{"compound": "YPdNiIn", "space_group": "F4̄3m, no. 216", "method": "MACE-MPA-0 (machine-learned potential)", "G_Hill [GPa]": 19.78, "polycrystalline Young's modulus (Hill) [GPa]": 55.49, "elastic constant C11 [GPa]": 120.3, "elastic constant C12 [GPa]": 81.68, "elastic constant C44 [GPa]": 20.10, "Voigt-Reuss-Hill Poisson ratio ν_VRH": 0.402}